formula  space group  case  theory  remark  result
Mn$_3$CrFe$_3$Co$_4$Si$_5$  #160  -  GGA-PBEsol  doubtful  density of states within about 0.4 eV of the Fermi energy 0.554 states/eV per atom; spin polarisation near the Fermi level 75.23 %; maximum spin magnetic moment on a single atom 2.495 μB; mixing energy relative to Mn$_3$Cr$_5$Fe$_3$Si$_5$ and Mn$_3$Fe$_3$Co$_5$Si$_5$ in the R3m structure -9.666 meV/atom
palladium indium antimonide Pd$_6$InSb  #187  neutral palladium vacancy (site 1 of 2), relative to the pure elements, supercell of 24 atoms  MACE-MPA-0 (machine-learned potential)  -  energy of formation 0.9 eV
Hf-Fe-In compound Hf$_3$Fe$_2$In  #123  (101) slab, 11.7 Å thin film  mBEEF  doubtful: it includes the strain energy of another functional's geometry  γ$_{surf}$ 2.0 J m⁻²
La-V-Sn compound LaV$_6$Sn$_6$  #191  (10$\bar{1}$1) slab, 8.4 Å thin film  HSE06 hybrid DFT  -  density of states within about 0.2 eV of the Fermi energy 0.491 states/eV per atom
Ba-Y-Ru compound BaY$_3$Ru  #194  neutral ruthenium vacancy, 30-site supercell  r²SCAN+D3(BJ)  -  density of states within about 0.4 eV of the Fermi energy 1.005 states/eV per atom
Al4P3As  Amm2  neutral P-on-Al antisite (site 1 of 5), 32-atom cell, from the pure elements  vdW-DF-C09  doubtful: it includes the strain energy of another functional's geometry  energy of formation 3.0 eV
Ni-Cu-Al compound Ni$_6$CuAl$_5$  #12  gallium dopant on a nickel site (next to 7 Al, 1 Cu and 6 Ni), 1 of 12 replaced  GGA-PBEsol  doubtful  substitution energy E$_{sub}$ 1.2 eV
cadmium mercury telluride Cd$_6$HgTe$_7$  #160  neutral cadmium-on-tellurium antisite (site 2 of 7), relative to the pure elements, supercell of 42 atoms  HSE06 hybrid DFT  doubtful: it includes the strain energy of another functional's geometry  energy of formation 3.7 eV